Simulation summary

PBEsol predicts that Pb substituting for In in Pt7In (space group Fm-3m) (1 in 4) has a substitution energy of 1.3 eV. r²SCAN predicts that a gallium dopant on a zinc site in Ba2CuPtZn6 (space group R-3m) (1 in every 18 substituted) has a density of states within about 0.4 eV of the Fermi level of 0.479 states/eV per atom. rMS-RPBEl predicts that an aluminum dopant on a manganese site in beta-manganese(IV) oxide (space group P42/mnm) (1 in every 8 substituted) has a density of states within about 0.4 eV of the Fermi level of 0.291 states/eV per atom, a spin polarisation near the Fermi level of 13.65 %, a net spin moment of the cell of 2.664 μB and a largest spin moment on one atom of 2.597 μB. PET-OMat-S (machine-learned potential) predicts that Ge substituting for Si in VSi2 (space group I4/mmm) (1 in 18) has a substitution energy of 0.6 eV. MACE-MPA-0+D3(BJ) (machine-learned potential) gives AsBi3O3S5Sb3 (space group Cmm2) (intermediate pair) an interaction energy of the pair (negative for attraction) of 0.914 eV. r2SCAN+D4 gives ordered Sb2Se0.5Te2.5(1 0 0) surface (space group Imm2) (d_slab = 4.3 Å) a work function of 4.1 eV. optB88-vdW predicts that MoNbSiV (space group Ama2) (remark: doubtful: it includes the strain energy of another functional's geometry) has a formation energy of -0.3 eV per atom. r2SCAN+rVV10 gives double perovskite In2MnNiO6(0 1 0) surface (d_slab = 10.6 Å) an ionization energy of 6.2 eV. r2SCAN+rVV10 predicts that a cobalt dopant on a rhodium site in Al4Ge2RhY (space group R-3m) (1 in every 4 substituted) has a density of states within about 0.4 eV of the Fermi level of 0.256 states/eV per atom. r²SCAN gives a neutral bromine vacancy in Br3FrNi (space group P63/mmc) (30-atom host supercell) a net spin moment of the cell of 11 μB and a largest spin moment on one atom of 1.552 μB. HSE06 predicts that a neutral oxygen vacancy in CrF5K2O (space group C2/c) (36-atom host supercell) (remark: doubtful) has a calculated widest gap near the Fermi level of 2.391 eV. r²SCAN predicts that the (11-20) surface of Co3PdNi2 (space group P-6m2) (6.3 Å film) has a density of states within about 0.2 eV of the Fermi level of 0.904 states/eV per atom, a spin polarisation near the Fermi level of -69.88 % and a largest spin moment on one atom of 2.186 μB.